r²SCAN predicts that Sb1 Te1 Y1 in No. 129 has a bulk modulus of 64 GPa.

r²SCAN gives B8 Sc1 Y1 in No. 127 a bulk modulus of 183 GPa.

r²SCAN gives As6 Hf2 Ru7 Sc2 in No. 69 a bulk modulus of 196 GPa.

r²SCAN gives Y3Tl in Pm-3m a bulk modulus of 49 GPa.

r²SCAN gives Be2B2O5 in I-42m a bulk modulus of 115 GPa.

GGA-PBE predicts that Ru2Os3IrZn2 in P-6m2 (no spin) has a bulk modulus of 268 GPa.

GGA-PBE predicts that face-centered cubic Nd (non-spin-polarized) has a bulk modulus of 35 GPa. Experiment gives Nd (α, double close-packed hexagonal, P63/mmc) a bulk modulus of 31.8 GPa (300 K).

r2SCAN+rVV10 gives C2 O6 Rb1 Sm1 in No. 15 a bulk modulus of 63 GPa.

r²SCAN predicts that Ag1 Ba1 Pb1 in No. 194 has a bulk modulus of 34 GPa.

r²SCAN gives B2 Be6 Se9 in No. 157 a bulk modulus of 75 GPa.

r2SCAN+U predicts that F2 Mn1 Mo1 O4 in No. 1 has a bulk modulus of 53 GPa.

r²SCAN predicts that Ge1 Mn1 Ni2 in No. 51 has a bulk modulus of 170 GPa.